Simulation summary

| formula | space group | case | theory | result |
|---|---|---|---|---|
| n = 3 Ruddlesden–Popper Sr₄Ti₃O₁₀ | - | - | r2SCANh | formation energy -3.4 eV atom⁻¹ |
| orthorhombic DyRhO₃(201) | - | - | r²SCAN | surface formation energy 1.9 J/m^2 |
| Hf36Cl | P-3m1 | no spin | r²SCAN | formation energy 0.0 eV atom⁻¹ |
| AgV2Se4 | P3m1 | - | r2SCAN+rVV10 | formation energy -0.7 eV atom⁻¹ |